Simulation summary

Calculations on In8Ga4Sb5P7 (space group C2) with PET-OMAD-S (machine-learned potential) yield a volume per atom of 26.9 Å^3/atom. Calculations on the CMn2ScSi2Y(010) surface (space group Cm, monoclinic) (5.5 Å thick film) with optB88-vdW yield a DOS near EF (about ±0.2 eV) of 0.822 states/eV per atom, a spin polarization P close to the Fermi level of 1.40 % and a maximum local spin moment of 2.624 μ_B. With DFT-HSE06, we obtain for the O2RbSb(001) surface (space group C2/c, monoclinic) (7.0 Å thick film) a theoretical lowest direct bandgap of 3.495 eV. With DFT-PBEsol, we obtain for ordered GaAs0.5Sb0.5 (space group P21, monoclinic) a DOS near EF (about ±0.4 eV) of 0.390 states/eV per atom. With DFT-r2SCAN, we obtain for neutral antisite Hg on the S sublattice (Hg(S)) in CdHgSTe (space group I212121, orthorhombic) (supercell size: 32 atoms) an average outward displacement of the defect's nearest neighbors of 0.155 Å and a greatest distance moved by any host atom of 0.695 Å. With BLYP, we obtain for a neutral Mn interstitial (Mn(i)) in CdCl6MnNa2 (space group R3, rhombohedral) (supercell size: 30 atoms) a cell spin magnetic moment of 20 μ_B and a maximum local spin moment of 4.485 μ_B. Calculations on Zr substituting for Ta in TaNb2Mo3 (space group Cmm2) (1 in 4) with r2SCAN+SOC (remark: doubtful: it includes the strain energy of another functional's geometry) yield a substitution energy E_sub of 0.74 eV. Calculations on Ti6TaIn5 (space group Cmmm) with OFR2 (remark: doubtful: it includes the strain energy of another functional's geometry) yield an E_form of -0.17 eV atom⁻¹. With DFT-PBEsol, we obtain for the ordered Si0.5Ge0.5(001) surface (space group P4122, tetragonal) (film thickness: 4.2 Å, termination: H) a theoretical lowest direct bandgap of 2.446 eV. With SevenNet-0 (machine-learned potential), we obtain for a neutral Ba interstitial in Ba2Pd6SiP (space group R-3m) (30-atom cell, from the pure elements) (remark: doubtful) a formation energy E_f of 2.31 eV. Calculations on the AlGa3N6Sc2(100) surface (space group C2/m, monoclinic) (4.5 Å thick film) with DFT-r2SCAN yield a surface energy per unit area of 2.46 J/m^2. With DFT-HSE06, we obtain for Cl incorporated on the O sublattice (Cl(O)) (site 6 of 8) in Hf2O8TiW (space group Pm, monoclinic) (sublattice concentration 1/16) (remark: doubtful) a DOS near EF (about ±0.4 eV) of 0.034 states/eV per atom, a spin polarization P close to the Fermi level of 99.41 % and a cell spin magnetic moment of 5 μ_B. With DFT-PBEsol, we obtain for Ga incorporated on the Cd sublattice (Ga(Cd)) (site 3 of 3) in Cd3Hg4S8Zn (space group Pm, monoclinic) (sublattice concentration 1/6) a theoretical HOMO-LUMO gap of 0.000 eV and a theoretical largest energy gap near the Fermi level of 0.216 eV. Calculations on Cu2GaMg3Y3 (space group P-62m, hexagonal) with r2SCAN+D3(BJ)-ATM yield a DOS near EF (about ±0.4 eV) of 0.672 states/eV per atom. Calculations on the (110) surface of NiBi2 (space group Pa-3) (9.2 Å film) with DFT-HSE06 yield a work function of 4.09 eV. Calculations on the Cu2IrSc4Zn(10-10) surface (space group R-3m, rhombohedral) (4.0 Å thick film) with DFT-HSE06 yield a work function of 3.07 eV.